Calculated properties

With r2SCAN, we obtain for NaHoP4O12 [P21/c, monoclinic] a m*_DOS (electrons) of 0.54 mₑ, an effective conduction band density of states (300 K) of 9.9e+18 per cm³, an energy difference between the first and second conduction bands of 0.61 eV, an effective mass of holes of 7.9 mₑ, a valence-band density-of-states effective mass of 9.7 mₑ and a N_v at 300 K of 7.6e+20 per cm³.
With r²SCAN+U+rVV10, we obtain for KCo2CrCl8 [R-3] a μ_0M of 0.12 T.
With r2SCAN, we obtain for YZr4Zn5 [P4/mmm, tetragonal] a density of states at the Fermi level of 0.43 per eV per atom.
Calculations on CeCo(PO4)2 [C2/m, monoclinic] with r²SCAN+U shifted to the HSE06 gap yield a principal refractive index at 589 nm (axis inclined 6° to c) of 1.74, a refractive index n at 25° from [010] (λ = 589 nm) of 2.30 and a principal refractive index at 589 nm (26° from a) of 2.35.
With r²SCAN + SOC, we obtain for Mg4ZrN4 [P-1] a spin splitting ΔE_VB of 0.00 meV, a valence-band spin-splitting coefficient α of 0.00 eV Å, a SOC-induced conduction-band spin splitting of 0.00 meV and a spin-splitting parameter α of the conduction band of 0.00 eV Å.
Calculations on Mg3AgAu12 [P4/mmm, tetragonal] with r2SCAN yield a spectral reflectance R(λ) at 450 nm of 50 %, a spectral reflectance R(λ) at 550 nm of 65 %, a spectral reflectance R(λ) at 633 nm of 81 % and a spectral reflectance R(λ) at 650 nm of 84 %.
With r2SCAN, we obtain for ScRe2 [P63/mmc, hexagonal] an ε″ (interband, 0.5 eV) of 64, an ε″ (interband, 0.75 eV) of 56, an ε″ (interband, 1 eV) of 50, an ε″ (interband, 1.25 eV) of 44, an ε″ (interband, 1.5 eV) of 44 and an ε″ (interband, 2 eV) of 32.
With r²SCAN+U, we obtain for Li2MnHfO4 [I-4m2, tetragonal] an in-plane (ab) hole effective mass of 11 mₑ and a hole effective mass along c of 37 mₑ.
Calculations on CoTa2O6 [P321] with r²SCAN+U yield an elastic shear modulus of 105 GPa, a Young's modulus of 272 GPa, a negative ratio of transverse to axial strain of 0.30, a volumetric mass density of 8.58 g/cm^3, a bulk modulus under hydrostatic loading of 222 GPa and an A^U of 0.18.
With r2SCAN, we obtain for ScCo4Sn2Ge4 [I-42m, tetragonal] a theoretical electronic band gap of 0.00 eV.
Calculations on Sr2AuP [P21/m, monoclinic] with r²SCAN+rVV10 shifted to the HSE06 gap yield a principal refractive index at 589 nm (axis inclined 4° to c) of 3.29, an index of refraction at 589 nm approximately perpendicular to the bc-plane of 4.45 and a refractive index n along [010] at λ = 589 nm of 4.65.
Calculations on ordered Ba0.5Ca0.5Te [R-3m, rhombohedral] with r²SCAN+rVV10 yield an elastic shear modulus of 21.7 GPa, a Young's modulus of 54.4 GPa, a negative ratio of transverse to axial strain of 0.25, a volumetric mass density of 4.82 g/cm^3, a bulk modulus under hydrostatic loading of 36.6 GPa and an A^U of 0.98.
Calculations on Mn4GaSe8 [F-43m, cubic] with r²SCAN + SOC yield a local orbital moment on Mn for spin quantisation along the a axis of 0.020 μB.
Calculations on TiTa6Ru5 [Cmmm, orthorhombic] with r2SCAN yield a bare intraband plasma frequency ħω_p of 3.38 eV, a minimum Drude plasma frequency over polarization directions of 2.94 eV, a position of the lowest plasmon resonance of 16.22 eV, a solar absorptance α_s (opaque) of 39 %, a light transmittance τ_v of a 10 nm layer of 16 % and an energy width ΔE of the hyperbolic window of 0.00 eV.
With r²SCAN+rVV10, we obtain for PaOSBr [R3m, rhombohedral] an energy separation between the two highest valence bands of 0.00 eV.
Calculations on KLiNbBr6 [C2/c, monoclinic] with HSE06 yield a maximum magnitude of the atomic-sphere moment μ(Nb) of 0.71 μB.
With r²SCAN+rVV10, we obtain for C13H5Cl4N2S [P-1] a number of 2p electrons per carbon atom in filled states of 2.6, an occupied C 2p band center relative to the valence band maximum of -5.78 eV, a number of 1s electrons per hydrogen atom in filled states of 0.7, an occupied H 1s band center relative to the valence band maximum of -6.38 eV, a number of 2p electrons per nitrogen atom in filled states of 3.4 and an occupied N 2p band center relative to the valence band maximum of -4.16 eV.
Calculations on Pd12Cu3Au [P4/mmm, tetragonal] with r2SCAN yield a CIELAB lightness L* of 85, a CIE 1976 a* coordinate of 1, a CIELAB b* of 2 and a chroma (C*_ab) of 3.
Calculations on Ga2TiF6 [P-3m1] with r²SCAN+U+rVV10 yield a Ti–F nearest-neighbor distance of 1.87 angstrom and a Ga–F nearest-neighbor distance of 2.11 angstrom.
With r²SCAN+rVV10, we obtain for NiPtBi [P-3m1, trigonal] an ε″ (interband, 0.5 eV) of 76, an ε″ (interband, 0.75 eV) of 64, an ε″ (interband, 1 eV) of 50, an ε″ (interband, 1.25 eV) of 42, an ε″ (interband, 1.5 eV) of 30 and an ε″ (interband, 2 eV) of 21.
With r2SCAN, we obtain for Mg2RhPt [Fm-3m, cubic] a bare intraband plasma frequency ħω_p of 6.32 eV, a position of the lowest plasmon resonance of 15.72 eV, a localised surface plasmon Q factor (−ε_1/ε_2) for 633 nm light of 0.60, a solar absorptance α_s (opaque) of 34 %, a light transmittance τ_v of a 10 nm layer of 28 % and an average imaginary part of the interband relative permittivity (800–2500 nm) of 23.
Calculations on Cs2CdNp2Se6 [C2/m, monoclinic] with r²SCAN+rVV10 yield a Np–Se nearest-neighbor distance of 2.83 angstrom, a Cd–Se nearest-neighbor distance of 2.86 angstrom and a Cs–Se nearest-neighbor distance of 3.58 angstrom.
With r²SCAN+rVV10 shifted to the HSE06 gap, we obtain for CaAgTaS4 [Cmcm] a refractive index along the a axis at 589 nm of 2.46, a refractive index n along [010] at λ = 589 nm of 2.49 and an index of refraction along c at a wavelength of 589 nm of 2.69.
Calculations on NiPtZnAl [P4mm, tetragonal] with r2SCAN yield a CIELAB lightness L* of 76, a CIE 1976 a* coordinate of 2, a CIELAB b* of 9 and a chroma (C*_ab) of 9.
Calculations on Pt4Cu3Al [I4/mmm, tetragonal] with r2SCAN yield a bare intraband plasma frequency ħω_p of 5.44 eV, a minimum Drude plasma frequency over polarization directions of 5.32 eV, a localised surface plasmon Q factor (−ε_1/ε_2) for 633 nm light of 0.20, a solar absorptance α_s (opaque) of 35 %, a light transmittance τ_v of a 10 nm layer of 25 % and an average imaginary part of the interband relative permittivity (800–2500 nm) of 35.
With r2SCAN, we obtain for Ti3AuC [P21/m, monoclinic] an average partial charge on titanium by Bader partitioning of 1.25 e, an average partial charge on gold by Bader partitioning of -1.54 e and an average partial charge on carbon by Bader partitioning of -2.21 e.
With r²SCAN shifted to the HSE06 gap, we obtain for KCd(CO3)F [P-6c2, hexagonal] a refractive index in the long-wavelength limit of 1.58, a high-frequency dielectric constant ε_∞ of 2.51, a refractive index n (λ = 589 nm) of 1.60, a Δn(λ → ∞) of 0.113, an optical birefringence at 589 nm of 0.119 and an Abbe number (ν_d) of 58.
Calculations on Sc5Ni2Au [I4/mcm] with r2SCAN yield an average volume of scandium atoms by Bader partitioning of 13.0 Å³, an average volume of nickel atoms by Bader partitioning of 24.9 Å³ and an average volume of gold atoms by Bader partitioning of 36.6 Å³.
With r²SCAN+U, we obtain for CrSb(PO4)2 [P21/m, monoclinic] an electron effective mass along b of 2.5 mₑ.
With r²SCAN + SOC, we obtain for Ca2AsCl [C2/c, monoclinic] a spin splitting ΔE_VB of 0.00 meV, a valence-band spin-splitting coefficient α of 0.00 eV Å, a SOC-induced conduction-band spin splitting of 0.00 meV and a spin-splitting parameter α of the conduction band of 0.00 eV Å.
With r²SCAN+U+rVV10, we obtain for RbTiBr3 [P-1, triclinic] an effective electron mass at 12° to the [011] direction of 7.7 mₑ, an effective electron mass at 4° to the [01−1] direction of 9.6 mₑ and a conduction-band effective mass 12° off the bc-plane normal of 35 mₑ.
With r²SCAN+rVV10, we obtain for Ti2TeS3 [Pm] a number of 3d electrons per titanium atom in filled states of 2.7, an occupied Ti 3d band center relative to the Fermi level of -3.31 eV, a number of 5s electrons per tellurium atom in filled states of 1.9, an occupied Te 5s band center relative to the Fermi level of -11.13 eV, a number of 5p electrons per tellurium atom in filled states of 4.2 and an occupied Te 5p band center relative to the Fermi level of -2.61 eV.